DFT results

MoO3·H2O (space group C2) by r2SCAN+rVV10, at 0 K, by one route → P$_{s}$ 36.0 μC cm⁻²
Bi4 Sn1 Te7 (space group P-3m1, No. 164) by rev-vdW-DF2, at 0 K, by one route → P$_{s}$ 0.0 μC cm⁻²
Al1 H1 O2 (space group R3m, No. 160) by r2SCAN+rVV10, at 0 K, by one route → P$_{s}$ 39.4 μC cm⁻²
ε-FeO(OH) by r2SCAN+rVV10, at 0 K, by one route → P$_{s}$ 38.2 μC cm⁻²
MnSn2F6 (space group Fmm2) by r2SCAN+rVV10, at 0 K, by one route → P$_{s}$ 54.3 μC cm⁻²
LiAlSi2O6 (space group P21) by r2SCAN, at 0 K, by one route → P$_{s}$ 6.9 μC cm⁻²